DFT results

- strontium yttrium vanadium oxide (SrYV2O6) in #31: PBE+U a-axis lattice constant 7.809 Å, b 5.559 Å, unit-cell edge length c 5.457 Å